Within GGA-PBEsol, interstitial carbon in the asymmetric Σ17 (1 -5 5)/(-7 -1 1) boundary with 61.9° misorientation in fluorite-structured CoSi₂ (MLFF-screened site, rank 2 out of 107 counting from the most stable, areal solute concentration 0.99 atoms/nm²) (remark: not checked against measurements; may depend on the cell's size) is found to have a segregation energy relative to the most stable site in bulk CoSi₂ (negative if bound) of -0.53 eV.